Relaxed structures from a DFT study of the Ga vacancy at the As core of the Frank partial of vacancy type in GaAs (F-43m)

They can include metastable forms and reference structures, such as a clean host or a free molecule. Learned potentials proposed many of the starting structures, and made any amorphous part.

The defect in the dipole's cell (As308Ga307, charge +3), relaxed in r2SCAN:
615
Lattice="21.3215 -21.2769 -1.8854 20.0624 21.2769 1.9412 0 0 16.0337" pbc="T T T"
Ga 26.278 -11.04 0.034
As 26.283 -8.582 0.034
Ga 28.53 -7.619 0.009
As 33.069 -7.462 0.037
Ga 7.879 -6.611 0.048
As 21.711 -5.31 0.05
As 28.504 -5.208 0.022
As 14.86 -4.952 0.05
Ga 24.012 -4.543 0.039
As 7.941 -4.131 0.037
Ga 30.555 -3.893 0.036
Ga 10.314 -3.59 -0.014
Ga 3.349 -2.951 0.039
As 24.117 -2.108 0.036
Ga 29.549 -1.695 0.04
Ga 26.379 -1.217 0.022
Ga 12.77 -0.955 -0.005
As 19.102 -18.343 0.098
Ga 21.486 -17.579 0.102
As 21.575 -15.116 0.079
Ga 23.93 -14.337 0.069
Ga 16.946 -14.101 0.082
As 23.961 -11.874 0.055
As 16.997 -11.633 0.073
Ga 19.345 -10.95 0.068
Ga 12.433 -10.396 0.082
As 19.376 -8.498 0.062
As 12.446 -7.936 0.095
Ga 21.701 -7.756 0.052
Ga 14.819 -7.39 0.059
Ga 35.274 -6.267 0.055
Ga 17.211 -4.338 0.057
As 35.28 -3.74 0.054
Ga 37.639 -2.854 0.06
As 17.279 -1.917 0.08
Ga 19.596 -1.177 0.058
As 3.492 -0.466 0.055
As 37.71 -0.358 0.055
Ga 9.451 7.571 1.804
As 14.099 7.588 1.906
As 9.523 10.028 1.88
Ga 11.681 11.321 1.92
As 27.465 -11.784 2.048
Ga 29.679 -10.629 2.022
As 29.754 -8.165 2.034
Ga 25.145 -7.77 2.041
Ga 31.888 -6.798 2.045
As 25.147 -5.318 2.042
Ga 27.405 -4.389 2.025
As 31.887 -4.276 2.041
Ga 13.749 -4.068 2.037
As 4.508 -3.825 2.038
Ga 6.895 -3.147 2.043
As 27.737 -1.957 2.031
Ga 23.014 -1.244 2.044
Ga 16.118 -1.047 2.043
As 7.163 -0.634 2.05
As 34.071 -0.307 2.045
Ga 4.796 0.329 2.036
Ga 31.887 0.993 2.033
As 23.006 1.183 2.046
As 16.226 1.365 2.034
Ga 25.313 1.96 2.031
Ga 18.53 2.11 2.024
As 4.958 2.827 2.027
As 32.159 3.479 2.025
Ga 34.545 4.032 2.029
As 25.31 4.369 2.023
Ga 27.657 4.937 2.02
Ga 20.844 5.316 2.028
As 7.343 6.192 1.955
As 34.65 6.521 2.018
As 27.727 7.373 2.007
As 20.846 7.749 1.998
Ga 30.109 7.874 2.012
Ga 23.164 8.495 1.998
Ga 16.33 8.561 1.968
As 30.124 10.334 2.004
As 23.191 10.936 1.986
As 16.303 11.004 1.952
Ga 25.533 11.625 1.992
Ga 18.608 11.857 1.968
As 25.574 14.075 1.984
As 18.634 14.314 1.959
Ga 20.973 15.104 1.971
As 21.042 17.564 1.965
As 22.672 -18.405 2.112
Ga 17.937 -17.492 2.1
As 25.108 -15.144 2.078
As 18.058 -15.011 2.086
Ga 20.419 -14.279 2.084
Ga 27.445 -14.284 2.051
As 20.474 -11.814 2.072
As 13.544 -11.328 2.076
Ga 22.81 -11.047 2.06
Ga 15.9 -10.715 2.076
As 22.836 -8.588 2.055
As 15.922 -8.26 2.074
Ga 18.273 -7.622 2.067
As 8.965 -7.542 2.06
Ga 11.317 -6.943 2.068
As 18.3 -5.182 2.069
Ga 20.618 -4.454 2.055
As 11.343 -4.448 2.084
Ga 34.06 -2.936 2.051
As 20.705 -2.017 2.06
As 13.724 -1.636 2.121
Ga 38.949 0.454 2.058
Ga 7.361 3.619 2.058
As 18.553 4.527 2.064
Ga 13.938 5.192 2.183
As 11.525 4.732 2.618
As 12.619 1.556 3.117
As 10.837 6.898 3.676
Ga 12.909 8.25 3.898
As 12.9 10.688 3.921
As 15.148 14.241 3.946
As 26.276 -8.58 4.049
As 12.446 -7.921 4.05
Ga 28.508 -7.586 4.029
As 33.078 -7.481 4.043
As 28.492 -5.187 4.037
Ga 24.015 -4.545 4.047
Ga 30.556 -3.892 4.044
Ga 3.351 -2.953 4.036
Ga 29.549 -1.695 4.026
Ga 19.568 -1.161 4.046
Ga 26.379 -1.223 4.045
As 3.495 -0.47 4.016
Ga 1.155 0.399 4.006
As 30.545 0.499 4.042
Ga 35.363 0.514 4.042
As 26.413 1.158 4.042
Ga 21.85 2.026 4.034
Ga 14.847 2.103 3.974
As 35.617 3.047 4.038
Ga 3.737 3.655 4.012
As 28.742 4.127 4.044
As 21.919 4.458 4.04
Ga 31.133 4.483 4.041
Ga 24.229 5.202 4.041
As 31.211 6.945 4.021
Ga 33.579 7.484 4.025
As 24.273 7.633 4.002
As 17.432 7.77 3.995
Ga 26.616 8.29 3.989
Ga 19.73 8.587 4.003
As 26.644 10.726 3.99
As 19.746 11.033 3.98
Ga 29.02 11.27 4.003
Ga 15.133 11.763 3.954
Ga 22.073 11.803 3.987
As 22.12 14.258 3.977
Ga 24.472 14.98 3.989
Ga 17.466 15.126 3.96
As 17.501 17.594 3.953
Ga 19.869 18.4 3.963
As 19.966 20.876 3.957
As 19.103 -18.345 4.109
Ga 21.488 -17.584 4.116
As 21.574 -15.12 4.092
Ga 23.928 -14.342 4.084
Ga 16.944 -14.106 4.087
As 23.955 -11.877 4.068
As 16.997 -11.638 4.078
Ga 19.346 -10.95 4.075
Ga 26.267 -11.04 4.051
Ga 12.439 -10.381 4.064
As 19.378 -8.498 4.069
Ga 21.703 -7.757 4.059
Ga 14.811 -7.349 4.072
Ga 7.858 -6.616 4.064
Ga 35.277 -6.27 4.06
As 21.713 -5.311 4.059
As 14.835 -4.9 4.073
Ga 17.19 -4.302 4.061
As 7.904 -4.142 4.071
As 35.281 -3.742 4.052
Ga 37.639 -2.853 4.067
As 24.115 -2.11 4.051
As 17.243 -1.876 4.053
As 37.709 -0.357 4.06
As 19.539 1.268 4.068
As 8.548 2.628 4.082
As 15.16 4.481 4.119
Ga 17.42 5.339 4.06
Ga 10.269 -3.607 4.188
Ga 12.64 -0.583 4.167
Ga 8.222 0.138 4.178
Ga 11.044 3.009 4.307
As 10.328 -1.189 4.836
Ga 28.628 1.833 4.799
Ga 9.549 7.32 5.805
As 9.595 9.869 5.84
As 7.337 6.151 5.916
Ga 11.688 11.29 5.925
As 27.482 -11.801 6.043
Ga 29.71 -10.671 5.962
As 29.768 -8.193 6.006
Ga 31.891 -6.803 6.043
Ga 27.405 -4.382 6.044
As 31.89 -4.277 6.047
As 4.465 -3.842 6.049
As 27.754 -1.954 6.044
Ga 22.981 -1.252 6.048
Ga 4.651 0.346 6.049
Ga 31.944 0.872 6.044
As 22.939 1.175 6.037
Ga 25.224 1.92 6.028
As 4.94 2.827 6.016
As 32.157 3.416 6.034
Ga 7.359 3.606 6.04
Ga 34.531 4.022 6.04
As 25.346 4.351 6.028
Ga 27.68 5.069 6.025
Ga 20.81 5.301 6.044
As 34.647 6.514 6.031
As 13.99 7.518 5.951
As 27.712 7.47 6.013
As 20.857 7.74 6.003
Ga 30.112 7.893 6.018
Ga 16.245 8.515 5.989
Ga 23.17 8.492 6.004
As 30.13 10.351 6.011
As 23.189 10.932 5.993
As 16.281 10.976 5.968
Ga 25.533 11.599 6
Ga 18.59 11.845 5.98
As 25.563 14.052 5.995
As 18.626 14.306 5.968
Ga 20.968 15.1 5.977
As 21.042 17.561 5.968
As 22.685 -18.404 6.125
Ga 17.934 -17.491 6.108
As 25.128 -15.145 6.086
As 18.056 -15.01 6.094
Ga 20.415 -14.278 6.092
Ga 27.482 -14.307 6.059
As 20.472 -11.813 6.081
As 13.532 -11.306 6.082
Ga 22.806 -11.045 6.071
Ga 15.897 -10.721 6.076
As 22.835 -8.587 6.065
As 15.917 -8.269 6.066
Ga 25.143 -7.765 6.052
As 8.969 -7.559 6.066
Ga 18.267 -7.618 6.068
Ga 11.355 -7.076 6.081
As 25.148 -5.314 6.053
As 18.286 -5.179 6.063
As 11.403 -4.646 6.088
Ga 20.606 -4.455 6.057
Ga 13.732 -3.976 6.076
Ga 6.828 -3.153 6.074
Ga 34.077 -2.954 6.058
As 20.665 -2.02 6.058
As 13.835 -1.528 6.1
Ga 16.188 -1.007 6.076
As 6.908 -0.626 6.109
As 34.132 -0.339 6.055
Ga 38.958 0.451 6.067
As 16.018 1.39 6.066
Ga 18.359 2.116 6.053
As 18.508 4.538 6.078
Ga 13.888 5.07 6.106
As 12.086 3.445 6.446
Ga 28.625 1.835 7.271
As 10.37 -1.171 7.359
As 10.695 6.867 7.87
Ga 12.823 8.199 7.949
As 12.874 10.661 7.944
Ga 26.28 -11.041 8.05
Ga 28.533 -7.62 8.025
As 28.506 -5.21 8.039
Ga 10.27 -3.601 7.991
As 24.113 -2.107 8.047
Ga 26.377 -1.218 8.036
Ga 8.321 0.224 7.985
Ga 1.153 0.4 8.048
As 30.54 0.501 8.042
As 26.407 1.164 8.022
As 19.556 1.266 8.027
Ga 21.86 2.023 8.042
As 35.617 3.044 8.045
Ga 3.759 3.656 8.019
As 28.74 4.132 8.013
As 21.924 4.456 8.041
Ga 31.133 4.484 8.021
Ga 24.231 5.2 8.014
As 31.209 6.948 8.021
Ga 33.575 7.499 8.029
As 24.27 7.631 8.014
As 17.448 7.784 7.989
Ga 26.613 8.284 8.034
Ga 19.742 8.592 7.996
As 26.637 10.718 8.015
As 19.749 11.036 7.986
Ga 29.011 11.26 8.014
Ga 15.11 11.755 7.963
Ga 22.073 11.801 7.994
As 15.141 14.24 7.957
As 22.109 14.253 7.985
Ga 24.457 14.967 7.993
Ga 17.463 15.127 7.968
As 17.504 17.598 7.961
Ga 19.877 18.404 7.971
As 19.991 20.88 7.966
As 19.102 -18.343 8.115
Ga 21.486 -17.58 8.119
As 21.576 -15.117 8.096
Ga 23.931 -14.337 8.084
Ga 16.946 -14.101 8.096
As 23.962 -11.874 8.071
As 16.996 -11.632 8.084
Ga 19.344 -10.946 8.081
Ga 12.432 -10.394 8.099
As 26.285 -8.583 8.051
As 19.373 -8.493 8.073
As 12.441 -7.935 8.109
Ga 21.699 -7.755 8.066
As 33.071 -7.464 8.058
Ga 14.812 -7.376 8.065
Ga 7.861 -6.628 8.066
Ga 35.276 -6.268 8.075
As 21.708 -5.309 8.061
As 14.839 -4.939 8.051
Ga 24.01 -4.541 8.053
Ga 17.191 -4.318 8.07
As 7.909 -4.16 8.056
Ga 30.558 -3.894 8.05
As 35.281 -3.741 8.072
Ga 3.348 -2.95 8.056
Ga 37.641 -2.854 8.078
As 17.243 -1.898 8.085
Ga 29.55 -1.697 8.056
Ga 19.562 -1.164 8.071
Ga 12.699 -0.57 8.083
As 3.489 -0.466 8.076
As 37.711 -0.358 8.074
Ga 35.365 0.512 8.067
As 8.573 2.834 8.07
As 15.116 4.525 8.141
Ga 17.388 5.359 8.087
Ga 14.96 2.12 8.203
Ga 10.708 4.371 8.214
As 12.602 1.765 8.847
Ga 9.457 7.577 9.821
As 9.525 10.032 9.903
Ga 11.685 11.319 9.943
Ga 29.677 -10.627 10.041
Ga 27.404 -4.388 10.039
As 27.736 -1.957 10.043
Ga 31.886 0.994 10.049
As 23 1.185 10.042
Ga 25.309 1.96 10.037
As 4.963 2.825 10.043
As 32.159 3.48 10.041
Ga 34.545 4.032 10.046
As 25.308 4.37 10.037
Ga 27.656 4.936 10.037
Ga 20.831 5.312 10.044
As 7.349 6.192 9.97
As 34.649 6.522 10.034
As 27.725 7.373 10.024
As 14.089 7.652 9.954
As 20.846 7.748 10.013
Ga 30.108 7.873 10.028
Ga 23.161 8.49 10.015
Ga 16.334 8.585 9.986
As 30.121 10.334 10.02
As 23.185 10.931 10.003
As 16.306 11.024 9.974
Ga 25.525 11.615 10.009
Ga 18.611 11.869 9.986
As 25.559 14.061 10
As 18.635 14.322 9.977
Ga 20.974 15.108 9.988
As 21.042 17.567 9.983
As 22.673 -18.406 10.129
Ga 17.936 -17.491 10.116
As 25.107 -15.145 10.093
As 18.058 -15.01 10.102
Ga 20.418 -14.277 10.099
Ga 27.444 -14.285 10.062
As 20.472 -11.813 10.086
As 27.465 -11.784 10.064
As 13.542 -11.329 10.092
Ga 22.809 -11.046 10.075
Ga 15.901 -10.718 10.087
As 22.835 -8.588 10.069
As 15.921 -8.266 10.075
As 29.754 -8.163 10.053
Ga 25.144 -7.769 10.055
As 8.956 -7.553 10.077
Ga 18.271 -7.62 10.079
Ga 11.307 -6.952 10.086
Ga 31.888 -6.797 10.064
As 25.146 -5.317 10.055
As 18.296 -5.18 10.073
As 11.321 -4.464 10.092
Ga 20.615 -4.453 10.065
As 31.887 -4.275 10.058
Ga 13.729 -4.103 10.059
As 4.503 -3.828 10.058
Ga 6.89 -3.154 10.059
Ga 34.061 -2.935 10.068
As 20.703 -2.017 10.057
As 13.706 -1.707 10.059
Ga 23.011 -1.242 10.054
Ga 16.086 -1.07 10.079
As 7.17 -0.641 10.06
As 34.071 -0.307 10.062
Ga 4.805 0.325 10.054
Ga 38.95 0.453 10.077
As 16.262 1.319 10.093
Ga 18.529 2.101 10.059
Ga 7.366 3.619 10.056
As 18.54 4.527 10.065
Ga 13.977 5.26 10.163
As 11.556 4.75 10.618
As 12.737 1.518 11.404
As 10.836 6.894 11.701
Ga 12.898 8.259 11.946
Ga 28.504 -7.583 12.045
Ga 29.548 -1.693 12.042
As 3.503 -0.472 12.034
Ga 1.159 0.398 12.026
Ga 15.028 2.125 12.014
Ga 3.738 3.655 12.024
As 31.21 6.945 12.038
Ga 33.578 7.484 12.041
As 24.274 7.632 12.02
As 17.437 7.778 12.01
Ga 26.616 8.288 12.007
Ga 19.735 8.591 12.017
As 12.894 10.696 11.958
As 26.64 10.722 12.008
As 19.746 11.036 11.997
Ga 29.017 11.262 12.022
Ga 15.131 11.763 11.979
Ga 22.073 11.804 12.004
As 15.148 14.241 11.969
As 22.117 14.258 11.995
Ga 24.47 14.977 12.006
Ga 17.466 15.126 11.98
As 17.502 17.595 11.972
Ga 19.87 18.399 11.983
As 19.967 20.876 11.978
As 19.103 -18.343 12.125
Ga 21.488 -17.582 12.132
As 21.573 -15.118 12.108
Ga 23.926 -14.341 12.099
Ga 16.944 -14.105 12.103
As 23.952 -11.876 12.084
As 16.997 -11.638 12.092
Ga 19.345 -10.951 12.09
Ga 26.264 -11.04 12.067
Ga 12.438 -10.385 12.082
As 26.274 -8.579 12.065
As 19.377 -8.499 12.082
As 12.447 -7.927 12.066
Ga 21.702 -7.757 12.074
As 33.074 -7.475 12.066
Ga 14.82 -7.386 12.087
Ga 7.857 -6.622 12.082
Ga 35.276 -6.269 12.081
As 21.713 -5.311 12.069
As 28.49 -5.184 12.053
As 14.856 -4.95 12.065
Ga 24.015 -4.544 12.061
Ga 17.204 -4.324 12.082
As 7.903 -4.147 12.088
Ga 30.554 -3.89 12.059
As 35.28 -3.741 12.071
Ga 3.351 -2.955 12.055
Ga 37.639 -2.853 12.086
As 24.116 -2.109 12.061
As 17.273 -1.901 12.055
Ga 19.592 -1.171 12.055
Ga 26.38 -1.222 12.059
Ga 12.694 -0.77 12.103
As 37.708 -0.356 12.078
As 30.545 0.5 12.058
Ga 35.363 0.515 12.059
As 26.413 1.16 12.052
As 19.596 1.259 12.072
Ga 21.892 2.026 12.05
As 8.556 2.634 12.092
As 35.616 3.048 12.055
As 28.742 4.128 12.06
As 15.166 4.507 12.124
As 21.923 4.459 12.053
Ga 31.133 4.483 12.058
Ga 24.231 5.203 12.058
Ga 17.431 5.35 12.064
Ga 10.271 -3.628 12.203
Ga 8.241 0.141 12.18
Ga 11.033 3.091 12.352
As 10.361 -1.199 12.841
Ga 28.627 1.834 12.815
Ga 9.54 7.322 13.818
As 7.33 6.153 13.931
As 9.59 9.87 13.861
Ga 29.703 -10.667 13.979
As 29.764 -8.189 14.023
As 13.932 -1.622 14.034
Ga 25.24 1.92 14.048
As 4.941 2.828 14.031
As 25.35 4.351 14.044
Ga 27.682 5.07 14.043
As 34.647 6.514 14.048
As 13.987 7.47 13.985
As 27.712 7.47 14.032
As 20.861 7.744 14.018
Ga 30.112 7.891 14.036
Ga 16.239 8.491 14.007
Ga 23.174 8.494 14.023
As 30.129 10.347 14.029
As 23.189 10.932 14.01
As 16.277 10.957 13.989
Ga 11.68 11.3 13.953
Ga 25.533 11.599 14.018
Ga 18.586 11.835 13.999
As 25.562 14.051 14.013
As 18.624 14.298 13.988
Ga 20.965 15.096 13.996
As 21.041 17.558 13.988
As 22.684 -18.404 14.141
Ga 17.934 -17.49 14.125
As 25.125 -15.144 14.102
As 18.055 -15.009 14.112
Ga 20.414 -14.277 14.109
Ga 27.477 -14.307 14.078
As 20.47 -11.812 14.097
As 27.478 -11.801 14.06
As 13.534 -11.309 14.099
Ga 22.805 -11.044 14.087
Ga 15.9 -10.729 14.098
As 22.833 -8.585 14.081
As 15.923 -8.281 14.09
Ga 25.141 -7.764 14.069
As 8.974 -7.558 14.082
Ga 18.272 -7.631 14.088
Ga 11.36 -7.082 14.1
Ga 31.885 -6.794 14.061
As 25.146 -5.312 14.069
As 18.299 -5.194 14.083
As 11.421 -4.647 14.106
Ga 20.616 -4.462 14.075
Ga 27.403 -4.38 14.061
As 31.886 -4.27 14.064
Ga 13.776 -4.074 14.075
As 4.471 -3.842 14.068
Ga 6.837 -3.152 14.089
Ga 34.075 -2.95 14.075
As 20.683 -2.028 14.072
As 27.752 -1.952 14.06
Ga 22.996 -1.255 14.065
Ga 16.272 -1.042 14.094
As 6.937 -0.62 14.123
As 34.131 -0.337 14.071
Ga 4.663 0.346 14.065
Ga 38.957 0.452 14.083
Ga 31.945 0.874 14.06
As 22.961 1.172 14.059
As 16.183 1.381 14.089
Ga 18.512 2.132 14.077
As 32.157 3.417 14.051
Ga 7.355 3.611 14.05
Ga 34.531 4.023 14.057
As 18.527 4.545 14.084
Ga 13.851 5.005 14.106
Ga 20.831 5.31 14.062
As 12.125 3.324 14.513
Ga 28.627 1.835 15.289
As 10.403 -1.099 15.372
As 10.685 6.854 15.88
Ga 8.284 0.286 16.023
As 26.412 1.163 16.047
Ga 3.758 3.657 16.037
As 28.741 4.132 16.03
Ga 31.133 4.485 16.039
Ga 24.24 5.203 16.032
As 31.21 6.947 16.039
Ga 33.575 7.498 16.046
As 24.273 7.633 16.032
As 17.42 7.72 16.006
Ga 12.818 8.183 15.965
Ga 19.723 8.558 16.013
As 12.871 10.647 15.961
As 26.64 10.72 16.033
As 19.737 11.01 16.003
Ga 29.013 11.26 16.032
Ga 15.108 11.746 15.98
Ga 22.064 11.789 16.011
As 15.14 14.233 15.974
As 22.107 14.244 16.003
Ga 24.457 14.965 16.011
Ga 17.461 15.123 15.986
As 17.502 17.594 15.978
Ga 19.875 18.402 15.989
As 19.99 20.879 15.982
Ga 1.154 0.401 16.06
As 30.542 0.501 16.059
Ga 35.365 0.513 16.084
As 19.608 1.253 16.066
As 14.828 1.924 16.104
Ga 21.901 2.024 16.072
As 8.57 2.861 16.091
As 35.616 3.045 16.062
As 21.935 4.457 16.06
Ga 17.391 5.275 16.112
Ga 26.615 8.286 16.053
Ga 10.739 4.374 16.228
As 15.072 4.383 16.166
